Simulation summary

A (10-14) slab of calcite-type ScBO3 was studied in r²SCAN, where its E_vac − E_VBM equals 7.10 eV.
Ba2Sr2HfZr3O12 (space group P21/c) was studied in HSE06, where its calculated smallest valence-to-conduction band separation at the same k-point equals 5.13 eV and its calculated band-gap energy (incl. SOC) equals 5.11 eV.
Within r²SCAN, B4 Fe3 (space group Immm) is found to have a volume of 7.7 Å3/atom.
Al1 Ge3 Ru4 (space group Pmmm) was studied in r²SCAN, where its ρ_calc equals 10.01 g/cm3, its E_hull (compound itself excluded from the hull) equals 13 meV per atom, its atomization energy per atom equals 5.43 eV atom⁻¹ and its electronic density of states at the Fermi level N(E_F) equals 0.21 per eV per atom.
Li1 Mn1 O6 Ta2 (space group R3) was studied in r²SCAN, where its maximum local magnetic moment equals 4.02 Bohr magnetons, its saturation magnetic polarisation J_s equals 0.42 T, its spin polarization ratio at the Fermi energy (absolute value) equals 89 % and its E(lowest non-FM order) − E(FM) equals 20 meV per magnetic atom.
Hf1 O8 Sn3 (space group Pmn21) was studied in the study of doping limits (r²SCAN, against HSE06's band edges), where its n-type Fermi-level limit below E_C equals -1.58 eV.
Within HSE06, R-Nb2O5 (space group C2/m) is found to have a calculated electronic band gap of 3.69 eV. Measurements on Nb2O5 (phase not stated) find a band gap of 3.49 eV (approximate).
Mo6 N2 Pt1 Zn3 (space group R32) was studied in r²SCAN, where its ΔH_f equals -0.30 eV atom⁻¹.
Within r²SCAN+rVV10, a neutral O vacancy in Mn1 O8 Sn3 (space group Pmmm) is found to have a change in total cell magnetization due to one vacancy of 2 Bohr magnetons.
H4 Li2 O6 Te1 (space group C2/c) was studied in the RPA on parting layers (on PBEsol's orbitals, with r²SCAN+rVV10's spacing and relaxation), where its RPA exfoliation energy equals 59.9 meV/Å².
B8 Mg2 Na2 Tb3 Zr2 (space group P-3m1) was studied in r²SCAN+rVV10, where its ΔH_f equals -0.59 eV atom⁻¹.
Within r²SCAN, a (103) slab of Al1 Tc1 Ti2 (space group P4/mmm) is found to have an electron work function of 4.26 eV.
B7 C4 N7 (space group Cc) was studied in HSE06, where its calculated smallest valence-to-conduction band separation at the same k-point equals 1.82 eV.
F2 N1 P1 (space group Cmc21) was studied in r²SCAN+rVV10, where its ΔH_f equals -1.96 eV atom⁻¹.
Within r²SCAN, Pt8Cu (space group I4/mmm) is found to have a G of 79 GPa and a modulus of elasticity of 216 GPa.
Within r²SCAN+U, Cs2K5Mo3O13 (space group P2/c) is found to have a ΔH_f of -2.06 eV atom⁻¹.